crystal & case & functional & remark & nuclear quadrupole coupling constant C_Q of ¹⁷O [MHz] & quadrupolar asymmetry parameter η$_{Q}$ \\
\hline
amorphous In-Ga-O with In:Ga = 1:2 & O atom (bonded to 1 In and 2 Ga; 2.75 Å from the defect) at interstitial H (charge -1; as a hydroxyl; nearest metals Ga at 2.4 Å, In at 2.6 Å, Ga at 2.7 Å, Ga at 2.8 Å and Ga at 3.1 Å) & r2SCAN & such values missed their lab check; a learned potential made the glass; metals trap two of the electrons, and in HSE06 such forms are almost never as stable as charge +1; includes a lasting rearrangement of the glass & 5.18 & 0.26 \\